With harmonic transition-state theory on r2SCAN+rVV10//rev-vdW-DF2, we obtain for the reaction (CH3)2NNH2* → CH3N(CH2)NH2* + H* on Mo(110) precovered with 4.5 N(CH3)2 per nm² (1.12 nm² cell) (remark: the same calculation in rev-vdW-DF2 missed its lab check on clean surfaces' barriers; the barrier may be too high, as the path starts above the reactants' lowest state; the layer rearranges into a higher form than its reference, and a lower one may exist; may be too fast, as any rise to the separated fragments isn't counted) a log10 of the unblocked reaction probability per gas-surface encounter at 300 °C (no blocking by the layer) of -6.9.